When aluminum on the indium site near the interface of a-HfO2 on a-In2O3 (z = 3.0 Å into amorphous In2O3, with z = 0 at interface 1) is calculated with HISS (remark: one site in one model; a metastable level in HSE06; the glass itself may hold the carrier; the same calculation in HSE06 missed its lab check), the +2/+1 CTL referenced to the VBM of amorphous In2O3 is 2.72 eV.